Calculations on a (0001)-oriented film of Al4 Ir2 Mn1 (about 13 Å thick (on the ordered crystal's own axes), with Sn for the outermost Al) with r2SCAN+SOC yield a work function of 4.5 eV.
Calculations on Al1 Mg1 Ni1 Ru1(110) (F-43m, No. 216) (8.4 Å film) with MVS yield a work function of 4.4 eV.
With DFT-PBEsol, we obtain for Ag4 Pt5(110) (I4/mmm, No. 139) (12.0 Å film) a work function of 5.1 eV.
Calculations on a free-standing 2D crystal of cobalt monotelluride (CoTe) (P4/nmm, No. 129) (2 layers) with DFT-r2SCAN yield a work function of 4.2 eV.
Calculations on Heusler Ni2MnSn(110) (Fm-3m, No. 225) (4.2 Å film) with DFT-r2SCAN (remark: doubtful) yield a work function of 4.4 eV.
Calculations on C1 N2 Nb1 Ti2(110) (I4/mmm, No. 139) (8.6 Å film) with DFT-HSE06 yield a work function of 3.0 eV.
With HISS, we obtain for Cu5 In1(10-10) (P-62m, No. 189) (11.9 Å film) (remark: doubtful) a work function of 4.3 eV.
Calculations on B2 Co1 Mn1(010) (Pmc21, No. 26) (4.0 Å film) with DFT-r2SCAN yield a work function of 4.5 eV.
Calculations on Cu1 Pd2 Sc1(100) (I4/mmm, No. 139) (10.1 Å film) with DFT-r2SCAN yield a work function of 3.9 eV.
With r2SCAN+D3(BJ), we obtain for Ta1 Ti1 W1(11-20) (P3m1, No. 156) (6.8 Å film) a work function of 4.7 eV.
Calculations on a (100)-oriented film of Rh1 Sr1 Zn1 (about 9 Å thick (on the ordered crystal's own axes), with Cu for the outermost Rh) with HSE12s yield a work function of 3.1 eV.
With HSE12s, we obtain for the (100) surface of HfAu5 (C2/m) (4.4 Å film) a work function of 4.7 eV.